Calculated properties

compound; symmetry; system; functional; remark; surface energy per unit area [J m⁻²]
AuGaPAs; R3m; (11-20) surface, 7.8 Å film; DFT-r2SCAN; doubtful: it includes the strain energy of another functional's geometry; 0.47